[LDA] InAl4P3As2 (Imm2), (100) surface, 6.0 Å film: computed band gap = 0.23 eV